Cu2WS4 [P-42c] was studied in r²SCAN, where its density equals 4.58 g/cm³ and its E$_{coh}$ equals 4.49 eV per atom.
AlTi$_6$Mg [P$\bar{6}$m2] was studied in r²SCAN, where its volume per atom equals 17.4 Å3/atom.
Rb3HgBr5 [I4/mcm] was studied in r2SCAN+rVV10, where its net magnetization equals 0.00 μB/atom.
Within r²SCAN, a (001) slab of Os$_6$Ni$_4$Ti$_5$Hf$_5$ [Pmm2] (non-spin-polarized) is found to have an E$_{surf}$ of 1.77 J m-2.